Sr2GeN2 (Cmce), r2SCAN structure, axes a < b < c by r²SCAN+SOC + Boltzmann transport with a constant mean free path (remark: the same calculation in r2SCAN missed its lab check; its Fermi surface is small, so slight doping could change this greatly; the mean Hall coefficient's sign depends on the scattering that is assumed; so anisotropic that a polycrystal's value can lie far from the mean) => normal Hall coefficient at 295 K (low field along a, negative for n-type conduction) 229 ×10⁻¹⁰ m³/C, ordinary low-field Hall coefficient RH for B ∥ b at 295 K (negative for electrons) -22.0 ×10⁻¹⁰ m³/C, ordinary Hall coefficient R0 in the low-field limit (T = 295 K, H ∥ c, negative for electrons) -278 ×10⁻¹⁰ m³/C, ordinary RH at 295 K (low-field limit, directional average, negative if electron-like) -23.7 ×10⁻¹⁰ m³/C
wz-AlN with a cation-site Sc concentration of 33.3%, (0001) film, 0% biaxial strain, one Al₃₂Sc₁₆N₄₈ SQS, single-domain by r²SCAN (remark: not checked against measurements) => clamped-film piezoelectric coefficient d33,f along the film normal 11.35 pm/V
a-In–Ga–Zn–O with cation ratio In:Ga:Zn = 1:1:2, Ga atom (bonded to 4 O at 1.80 to 1.92 Å) (the lower in coupling of 2 such), quenched structure 2, no defects by LAK on r²SCAN geometries (remark: such values missed their lab check; a learned potential made the glass) => ⁷¹Ga QCC (C_Q) 23.0 MHz
Ti(NH₂)Br* → Ti(HBr)(NH)* on N/Ti-terminated TiN(100) by RPBE//rev-vdW-DF2 (remark: this method puts whole depositions too far uphill) => energy of reaction with all species adsorbed separately 2.76 eV
WC (P6̄m2), suspended (0001)-oriented film, 1.28 nm in thickness,, 9 atomic layers, W-terminated on both sides, T = 300 K, transport along [11̄00] by r²SCAN (remark: not checked against measurements) => Sharvin conductance per unit width 6.49 G₀/nm, Sharvin conductance per unit area 0.394 ×10¹⁵ S/m², conductance per unit cross section relative to bulk in the ballistic limit 1.49, conductivity relative to bulk at the same constant relaxation time 1.48
a-InGaZnO₄ (low density, 5.53 g/cc), O atom (bonded to 3 In and 1 Ga; 2.39 Å from the defect) at an O vacancy (charge +2; the missing O was bonded to 3 In and 1 Ga; nearest metals Ga at 2.1 Å, In at 2.3 Å, In at 2.6 Å, In at 2.6 Å and Ga at 3.3 Å) by LAK on r²SCAN geometries (remark: such values missed their lab check; a learned potential made the glass; includes a lasting rearrangement of the glass) => ¹⁷O quadrupole coupling constant (C_Q) 1.13 MHz
cleavage of iodine from surface-bound SiI₂N(CH₃)₂, with SiIN(CH₃)₂ and I both staying adsorbed, on TaSi₂(101̄2) terminated by silicon by harmonic transition-state theory on r²SCAN+rVV10//rev-vdW-DF2 (remark: the same calculation in rev-vdW-DF2 missed its lab check on barriers; the surface itself rearranges) => log₁₀(k_−1/s⁻¹), reverse step, per site with θ = 1 for each reacting adsorbate, T = 300 °C 2.5
hydroxylated MgO(111), with 13.1 bridging OH per nm², band of the Mg-O stretch of OH bonded to three Mg (2 modes per cell) at the reacting site after the step O-H* + MoO2Cl2 → O-MoO2Cl* + HCl, lateral cell size 0.9 nm² by GGA-PBEsol (remark: not checked against measurements; the product may have lower forms; less sure, as it couples to atoms that were held; rough, from few k-points) => in-plane IR intensity per cell (x + y) 71 km/mol